Calculated properties

| formula | space group | system | method | remark | heat of formation [eV/atom] | observed |
|---|---|---|---|---|---|---|
| AlPdMg2 | P63/mmc, No. 194 | - | DFT-PBEsol | - | -0.50 | - |
| MoIr2Ga | P4/mmm | - | PET-OMat-S (machine-learned potential) | - | -0.38 | - |
| AgPSe | Pnma, No. 62 | - | DFT-r2SCAN | - | -0.08 | - |
| Mg4TiIn | Amm2 | - | DFT-r2SCAN | doubtful: it includes the strain energy of another functional's geometry | 0.04 | - |
| CoRh3 | Pm-3m, No. 221 | - | DFT-PBEsol | - | 0.06 | - |
| Mn3Ti3O | P-31m, No. 162 | 2:2 superlattice | DFT-PBEsol | - | -0.43 | - |
| MoSi2-type AlAu2 | - | - | PET-OMAD-S (machine-learned potential) | - | -0.35 | AlAu2 (phase not stated): formation enthalpy = -25 kcal/mol (298 K) |
| Al2SeS | Cmmm, No. 65 | 3:3 superlattice | DFT-r2SCAN | - | -0.71 | - |
| Cu3Ni3C2 | R32 | 1 + 1 superlattice | DFT-PBEsol | - | 0.27 | - |
| Zn2NiCuGe | P2/m, No. 10 | 1:1 superlattice | DFT-HSE06 | - | -0.14 | - |
| Sn2Ti4CP | P-3m1, No. 164 | 1:1 superlattice | PET-OMat-S (machine-learned potential) | - | -0.75 | - |
| scheelite-type BaMoO4 | I41/a | - | rSCAN | doubtful: it includes the strain energy of another functional's geometry | -2.80 | formation enthalpy = -373.8 kcal/mol (298 K) |